PBE+D4 gives Ga2AlP3 in P3m1 ((0001) in-plane biaxial strain of -1.2%) an average volume per atom of 19.8 Å³ per atom. GGA-PBE predicts that Fe2Pt3Ni3 in P4mm ((001) in-plane biaxial strain of -1%) has an electronic DOS in a window of about ±0.2 eV centered on the Fermi energy of 0.832 states/eV per atom, a spin polarisation near the Fermi level of -54.03 % and a maximum local spin moment of 3.134 Bohr magnetons. optB88-vdW predicts that CaC2-type BaO2 has an electron band mass of 0.56 m₀. r²SCAN predicts that dyscrasite (Ag3Sb) in Pmm2 (+0.8% strain applied along the [100] axis) has a maximum first-shell bond length around antimony of 3.215 Å and a ⟨ε⊥⟩ of -0.317 %.